Ca2Mo3O8 [P-1], (001) facet / r2SCAN+U+rVV10 / surface energy σ 1.11 J m⁻²
CuZn2AlS4 [I-42m], (101) facet / r2SCAN+rVV10 / surface energy σ 0.80 J m⁻²
Cs3Tb2Br9 [R-3c], (10-10) facet / r2SCAN+rVV10 / surface energy σ 0.23 J m⁻²
Nb5Ga3B [P63/mcm] / r2SCAN meta-GGA / ΔHf -0.55 eV atom⁻¹